PBEsol run on Li₂SrNb₂O₇ (lithium strontium niobium oxide) [Cmcm, #63] finished: E_form = -2.80 eV/atom